* pristine Ru(0001), surface Ru atom (bonded to 9 Ru, and to O of the adsorbate; level with the adsorbate-free surface's top heavy atom; one of 5 alike) beside reacted RuO4 (split into O2Ru (on Ru) and 2 × O (on Ru)), θ = 0.99 nm⁻²: r²SCAN ΔSCF on r²SCAN+rVV10 geometries (remark: its lab check passed, but had no case like this; other products may be lower) Ru 3d5/2 binding energy (referenced to the Fermi level, calibrated to one measured line) 280.01 eV, E$_{B}$(Ru 3d5/2) − E$_{B}$(substrate Ru 3d5/2) 0.01 eV, initial-state part of BE(Ru 3d5/2) − BE(substrate Ru 3d5/2) 0.08 eV, final-state (screening) contribution to the Ru 3d5/2 binding energy shift from the substrate line -0.07 eV